We ran r2SCAN on trigonal Cd2BaP2 (No. 164) (-1.5% biaxial strain in the (11-20) plane) and found that its lowest optical phonon frequency at Γ (imaginary shown as negative) is 70.75 cm⁻¹.

We ran EAM (force field) on tetragonal Ni3Co (No. 129) and found that its lowest optical phonon frequency at Γ (imaginary shown as negative) is 83.26 cm⁻¹.

We ran MACE-MPA-0 (machine-learned potential) on orthorhombic NiRu2 (No. 62) and found that its lowest optical phonon frequency at Γ (imaginary shown as negative) is 84.91 cm⁻¹.

We ran r2SCAN on ScI3 (P63/m) and found that its lowest optical phonon frequency at Γ (imaginary shown as negative) is 21.39 cm⁻¹.

When trigonal Ga2In2AsSb3 (No. 156) is calculated with PET-OMat-S (machine-learned potential), the lowest optical phonon frequency at Γ (imaginary shown as negative) is 22.28 cm⁻¹.

When orthorhombic Hg2CdS2Se (No. 36) is calculated with PET-MAD-S 1.6 (machine-learned potential), the lowest optical phonon frequency at Γ (imaginary shown as negative) is 23.30 cm⁻¹.

We ran PET-OMat-S (machine-learned potential) on Mg4ZrScFe2Rh8 (I4/mmm) and found that its lowest optical phonon frequency at Γ (imaginary shown as negative) is 107.9 cm⁻¹.

When trigonal Ni2LaMgP2 (No. 164) is calculated with SevenNet-l3i5 (machine-learned potential), the lowest optical phonon frequency at Γ (imaginary shown as negative) is 99.46 cm⁻¹.

When cubic uranium dialuminide (No. 227) is calculated with PET-OMat-S (machine-learned potential), the lowest optical phonon frequency at Γ (imaginary shown as negative) is 56.49 cm⁻¹.

When ScPb2NbO6 (Amm2) is calculated with PBEsol, the lowest optical phonon frequency at Γ (imaginary shown as negative) is 45.74 cm⁻¹, the average ε∞ is 6.303 and the mean long-wavelength refractive index is 2.511.

We ran PBEsol on monoclinic Cd4La4SiGe3 (No. 5) and found that its lowest optical phonon frequency at Γ (imaginary shown as negative) is 27.37 cm⁻¹.

We ran MACE-MPA-0 (machine-learned potential) on hexagonal GaCoSc3 (No. 194) and found that its lowest optical phonon frequency at Γ (imaginary shown as negative) is -82.89 cm⁻¹.

We ran PET-OMat-S (machine-learned potential) on orthorhombic CuCo2Mg2O5 (No. 38) and found that its lowest optical phonon frequency at Γ (imaginary shown as negative) is -226.8 cm⁻¹.

When cubic SnPtY (No. 216) is calculated with MACE-MPA-0 (machine-learned potential), the lowest optical phonon frequency at Γ (imaginary shown as negative) is 87.94 cm⁻¹.

When rhombohedral In4Rh3 (No. 166) is calculated with PET-OMat-S (machine-learned potential), the lowest optical phonon frequency at Γ (imaginary shown as negative) is 76.64 cm⁻¹.

When monoclinic Co4Pd4Fe (No. 12) is calculated with PBEsol, the lowest optical phonon frequency at Γ (imaginary shown as negative) is 96.42 cm⁻¹.

We ran PBEsol on NaF2H (R-3m) and found that its lowest optical phonon frequency at Γ (imaginary shown as negative) is 154.9 cm⁻¹, its average ε∞ is 1.728, its mean long-wavelength refractive index is 1.314 and its refractive index difference ne − no is 0.075. When NaF2H (R-3m) is measured, the refractive index is 1.33 (single crystal, at 589 nm, along c).

When rhombohedral CuCo2Si2 (No. 160) is calculated with PET-OMat-S (machine-learned potential), the lowest optical phonon frequency at Γ (imaginary shown as negative) is 170.4 cm⁻¹.

We ran SevenNet-l3i5 (machine-learned potential) on cubic Hf2Sc2O7 (No. 227) and found that its lowest optical phonon frequency at Γ (imaginary shown as negative) is -156.3 cm⁻¹.

When TiW4 (I4/m) is calculated with PBEsol, the lowest optical phonon frequency at Γ (imaginary shown as negative) is 153.9 cm⁻¹.

We ran PET-OMat-S (machine-learned potential) on monoclinic BiCoZr3 (No. 11) and found that its lowest optical phonon frequency at Γ (imaginary shown as negative) is 56.42 cm⁻¹.

When trigonal AlBN2 (No. 156) (-0.75% biaxial strain in the (0001) plane) is calculated with PBEsol, the lowest optical phonon frequency at Γ (imaginary shown as negative) is 301.1 cm⁻¹, the average ε∞ is 4.938, the mean long-wavelength refractive index is 2.222 and the refractive index difference ne − no is 0.019.

We ran MACE-MPA-0+D3(BJ) (machine-learned potential) on Au3NbSeTe3 (R3m) and found that its lowest optical phonon frequency at Γ (imaginary shown as negative) is 16.54 cm⁻¹.

We ran PET-OMAD-S (machine-learned potential) on orthorhombic TaNb2TiSi4 (No. 25) and found that its lowest optical phonon frequency at Γ (imaginary shown as negative) is 82.75 cm⁻¹.

When orthorhombic Sc3Sb2Se (No. 71) is calculated with HSE06, the lowest optical phonon frequency at Γ (imaginary shown as negative) is 65.96 cm⁻¹.

We ran PBEsol on La6In2AlGe (F222) and found that its lowest optical phonon frequency at Γ (imaginary shown as negative) is -50.35 cm⁻¹.

When monoclinic MnAg2SiSSe3 (No. 8) is calculated with r2SCAN, the lowest optical phonon frequency at Γ (imaginary shown as negative) is 40.66 cm⁻¹.

When monoclinic H8Co3P2O12 (No. 14) is calculated with CHGNet 0.3.0 (machine-learned potential), the lowest optical phonon frequency at Γ (imaginary shown as negative) is 40.06 cm⁻¹.

When orthorhombic CoCu (No. 51) is calculated with HSE06 (remark: doubtful), the lowest optical phonon frequency at Γ (imaginary shown as negative) is -383.8 cm⁻¹.

We ran PET-MAD-S 1.6 (machine-learned potential) on Pd4Cd5 (C2/m) and found that its lowest optical phonon frequency at Γ (imaginary shown as negative) is 61.46 cm⁻¹.

When U2Cu4Bi5 (I4/mmm) is calculated with PET-OMat-S (machine-learned potential) (remark: not the ground state), the lowest optical phonon frequency at Γ (imaginary shown as negative) is -40.17 cm⁻¹.

When tetragonal Ga2Co2Sc (No. 139) is calculated with PET-OMat-S (machine-learned potential), the lowest optical phonon frequency at Γ (imaginary shown as negative) is 81.27 cm⁻¹.